compound  case  method  remark  Q_Bader of the cluster [e]  E_adh, frozen free-cluster reference (positive = bound) [eV]
supported 3-atom Ir cluster on adsorbate-free C54-TiSi₂(001)  lowest-energy isomer located, incl. any surface reaction  r2SCAN+rVV10  may include a change of the surface itself; it reacts with the surface, and a lower structure may well be missing; the thin slab distorts; the surface is metastable, as it has a lower form  -6.32  21.98